First-principles data

copper zinc germanide (Cu<sub>4</sub>Zn<sub>2</sub>Ge) (Cmmm)
functional: r²SCAN
Cu 3d orbital occupancy per atom: 9.8
copper 3d band centre (filled states only, Fermi level at zero): -3.26 eV
Zn 3d orbital occupancy per atom: 10
zinc 3d band centre (filled states only, Fermi level at zero): -7.54 eV
Ge 4s orbital occupancy per atom: 1.6
germanium 4s band centre (filled states only, Fermi level at zero): -8.55 eV

Sc2ZnIn (P4/mmm)
functional: r²SCAN
real part ε<sub>1</sub> of the complex permittivity for 633 nm light: -0.04
optical dielectric constant (imaginary part, 633 nm): 21

SrMg<sub>4</sub>Cu intermetallic (Pmma)
functional: r²SCAN
bare intraband plasma frequency ħω_p: 4.62 eV
minimum principal-axis bare plasma energy ħω_p,min: 3.26 eV
lowest plasmon energy ħω_pl: 10.22 eV
quasi-static Q<sub>LSPR</sub> (−ε<sub>1</sub>/ε<sub>2</sub>) at 633 nm: 0.92
α<sub>s</sub> (opaque sample): 24 %
fraction of daylight transmitted by a 10-nm-thick film: 27 %

NbIr<sub>7</sub> intermetallic (Fm-3m)
functional: r²SCAN
electric field gradient V<sub>zz</sub> at Nb: 0.00 ×10²¹ V/m²